Computed values

- monoclinic (P21/c) ZrO2 with La on 6.25% of the cation sites and Cl on 3.12% of the anion sites, stress-free, one quasi-random Zr30La2O62Cl2 cell: r2SCAN meta-GGA (remark: not checked against measurements) mean electronic dielectric constant 4.91
- 4H-CSi, Ta at an interstitial site, 4H polytype, charge +2, spin 1/2, about Cs symmetry, nucleus: C with 3 Si at 1.84 to 1.93 Å and 1 Ta at 2.03 Å, 2.03 Å from the atom with the most spin: HSE06 hybrid DFT A(¹³C) principal value (smallest in magnitude) 12.2 MHz, principal ¹³C hyperfine coupling constant of intermediate magnitude -13.4 MHz, largest-magnitude principal value of the ¹³C hyperfine tensor -18.5 MHz, core-polarization correction to the ¹³C Fermi-contact hyperfine coupling -7.48 MHz
- 3.12 cat.% La + 3.12 cat.% Y co-doped tetragonal HfO$_2$ (P42/nmc) with compensating O vacancies on 1.56% of O sites, fully relaxed, single Hf$_{30}$LaYO$_{63}$ SQS: r2SCAN+rVV10 (remark: the tetragonal cell is distorted, and is tetragonal only on average) cell volume per cation 33.49 Å3
- standard-density a-SiO$_2$ network prepared by the bond-switch technique, reaction Si-O + H2 → Si-H + H-O of one molecule with one Si-O bond, attack at the Si of one SiO4 unit, 1.61 Å bond taken as typical, leaving O shared by 2 Si with a bridging angle of 146°: r2SCAN on r2SCAN+rVV10 geometries (remark: barely checked against measurements; the glass is a bond-switching model; probably about 0.2 eV too low, to judge by coupled cluster on molecules) transition state energy E$_{TS}$ (referenced to the free gas and pristine glass) 2.62 eV, barrier to reaction from the molecule's energetically most favourable state beside the bond 2.45 eV
- rock-salt MgO, Os-for-Mg substitution, charge +3, spin 3/2, about Oh symmetry, nucleus: Os with 6 O at 1.96 to 1.97 Å, part of the defect and with the most spin: HSE06 hybrid DFT (remark: transition-metal guests' couplings missed their lab check; the orbital term is left out, and may be large; the isotropic part lacks core polarization; in a test radical the isotropic part was over 25% off the all-electron value) ¹⁸⁹Os hyperfine anisotropy (A$_∥$ − A$_{iso}$)/2 0.00 MHz
- gaseous AlCpH2, name: (cyclopentadienyl)dihydridoaluminium: binary-encounter-Bethe (BEB) theory on G0W0 levels//ωB97X-D3(BJ) (remark: this method missed its lab check) peak electron-impact total ionization cross section (TICS) 15.7 Å²
- SiH$_3$N(C(CH$_3$)(NCH(CH$_3$)$_2$))(CH(CH$_3$)$_2$)* → iPr-amd* + SiH$_3$* on the Ni-terminated δ-Ni$_2$Si(100) surface (axes b < a < c), iPr-amd: N,N'-diisopropylacetamidinate: harmonic transition-state theory on optB88-vdW//rev-vdW-DF2 (remark: the same calculation in rev-vdW-DF2 missed its lab check on barriers; a lower, chelated state may have been missed; it probably has a faster way to split) base-10 logarithm of the forward reaction rate constant in s⁻¹ at 200 °C 1.0, base-10 logarithm of the forward reaction rate constant in s⁻¹ at 300 °C 3.0, base-10 logarithm of the forward reaction rate constant in s⁻¹ at 400 °C 4.4
- monoclinic HfO2 (P21/c), Y on Hf's site next to interstitial H, in its lowest form at each charge: DD-r2SCAN (remark: the pair may not be bound; not checked against measurements) (0/−2) thermodynamic transition level above the valence band edge 4.76 eV, pressure derivative of the (0/-2) level position above the valence-band maximum 16 meV/GPa, rate of change with pressure of E$_C$ − E$_T$ for the (0/-2) level -8 meV/GPa
- HCO adsorbed on Ru(0001) precovered with 5.9 Cl per nm², 1.02 nm² cell: rev-vdW-DF2 (remark: this method missed its lab check on clean surfaces) energy of formation from CH$_4$(g), H$_2$O(g) and H$_2$(g) 1.35 eV
- alpha-Al$_2$O$_3$, complex of an Al vacancy and an Y-for-Al substitution, charge 0, spin 1/2, about C1 symmetry, nucleus: Al with 6 O at 1.83 to 1.98 Å, 1.98 Å from the atom with the most spin: r2SCAN on HSE06 geometries (remark: a lower, rearranged state exists) ²⁷Al nuclear quadrupole coupling constant (NQCC) 4.77 MHz, ∫(ρ↑ − ρ↓) dV over the atom's Voronoi cell -0.006 electrons
- a-Ga-Zn-O (cation ratio Ga:Zn = 1:2), Ga atom (bonded to 4 O; 3.30 Å from the defect) at interstitial H (charge -1; as a hydroxyl; nearest metals Ga at 2.5 Å, Zn at 2.6 Å, Ga at 2.7 Å, Zn at 2.7 Å and Zn at 2.7 Å): r2SCAN meta-GGA (remark: not checked against measurements; a learned potential made the glass; metals trap two of the electrons, and in HSE06 such forms are almost never as stable as charge +1; without the cell's charged background, about 0.2 eV higher per unit of positive charge; with the core hole its sign may differ) initial-state Ga 1s core-level binding energy shift relative to the Ga average in the defect-free film 0.36 eV, initial-state contribution to the Ga 1s binding energy shift, referenced to the same atom with no defect present -0.21 eV
- Be interstitial in a-WSi$_2$, geometry-optimized from the largest cavities, site average: r2SCAN meta-GGA (remark: a learned potential made the glass) Be magnetic moment at the energy minimum 0 μ_B, shortest interatomic distance from Be after relaxation 2.26 Å
- hydroxylated h-La$_2$O$_3$(0001) with 10.0 OH nm⁻², Al atom (in C4H10AlO; bonded to O and C, and to 2 O of the surface) of the adsorbed product of the step O-H* + AlMe2(OiPr) → O-AlMe(OiPr)* + CH4, θ = 0.83 nm⁻²: r2SCAN on r2SCAN+rVV10 geometries (remark: one of several forms of this termination; the surface is metastable, as it has a lower form; the product may have lower forms; a little less sure, as it converged slowly) final-state Bader charge of Al, including the core-hole charge 2.74 e, number of electrons gained by the adsorbate on core-hole formation from Bader analysis, which overestimates the charge transfer 0.30
- Cd–Se bond oxidation in Cd(OH)(H$_2$O)$_2$-SeH (CdSe cluster model) by aqueous Br$_2$, 1 M etchant, +3 explicit H2O, multi-step oxidation: PBE0-D3(BJ)/SMD//B3LYP-D4 (remark: this method missed its lab check; no saddle was found, so a constrained structure stands in for it; in ωB97M-V/SMD it lies below a neighboring minimum, so is no barrier from that side; includes the metal's uptake of water; the metal may hold too few waters) G$_{rel}$ of the second TS (Br–Br bond rupture, 25 °C, zero at the isolated reactants) -45.8 kJ mol⁻¹
- NV (P$\bar{6}$m2, No. 187), Na in solid solution, chemical potentials bounded by the elemental phases or spontaneous vacancy formation, competing compounds not considered: RPBE on r2SCAN geometries (remark: the same calculation in r2SCAN missed its lab check; a structure wasn't relaxed in its final electronic state; this route is in doubt) equilibrium activation energy for diffusion by the V vacancy mechanism, relative to its most stable site (V-rich limit) 5.97 eV, equilibrium E$_a$ for V-vacancy-assisted diffusion from the ground-state site, N-rich 4.03 eV
- amorphous phase of In-Ga-Zn-O with 1:3:2 cation stoichiometry, Zn atom (bonded to 4 O; 3.45 Å from the defect) at interstitial H (charge +1; as a hydroxyl; nearest metals Zn at 2.4 Å, In at 2.5 Å, Zn at 2.6 Å, Ga at 2.8 Å and Zn at 3.5 Å): r2SCAN meta-GGA (remark: not checked against measurements; a learned potential made the glass; without the cell's charged background, about 0.2 eV higher per unit of positive charge; with the core hole its sign may differ) initial-state Zn 1s core-level binding energy shift relative to the Zn average in the defect-free film -0.37 eV, initial-state contribution to the Zn 1s binding energy shift, referenced to the same atom with no defect present 0.06 eV